Simulation summary

BaMgI4 in No. 125 by r²SCAN+rVV10 => net magnetic moment 0.00 μB per atom